Computed values

According to rev-vdW-DF2, CC(O)O_ads on molybdenum (321) has a minimum bond length from adsorbed-species carbon to surface molybdenum of 2.15 Å, a minimum bond length from adsorbed-species oxygen to surface molybdenum of 2.09 Å, an internal C-C bond length of the adsorbate of 1.43 Å and a largest C-O bond length inside the adsorbate of 1.38 Å.